one Sc adatom on free-standing monolayer 1T-PtSe2 with one Pt vacancy, at the saddle point for penetration through the sheet / r2SCAN+rVV10 / energy required to deform the sheet 1.97 eV
Nb adatom on free-standing 1L 1H-WSe2 with one top-face Se atom exchanged for O, at the saddle point for penetration through the sheet / r2SCAN+rVV10 (remark: the highest hop lies on one face, not in the crossing) / energy required to deform the sheet 3.46 eV